First-principles data

zinc blende GaAs, under +1.5% shear between [110] and [001]
functional: Tersoff (force field)
ΔE vs. the undeformed cell: 0.621 meV/atom
shear stress: 0.588 GPa

orthorhombic CuGaSeTe [I2_12_12_1, #24], +2.4% biaxial (100) strain at constant perpendicular cell length
functional: r2SCAN
ΔE vs. the undeformed cell: 11.17 meV/atom
mean in-plane stress (negative in compression): 2.867 GPa

Ruddlesden-Popper Sr2TiO4, under +2.4% shear between [110] and [001]
functional: PBEsol
ΔE vs. the undeformed cell: 1.696 meV/atom
shear stress: 1.694 GPa

monoclinic AgAuS (silver gold sulfide) [P2_1/m, #11], (100)-plane biaxial strain: +2%
functional: r2SCAN+rVV10
ΔE vs. the undeformed cell: 3.274 meV/atom
mean in-plane stress (negative in compression): 1.149 GPa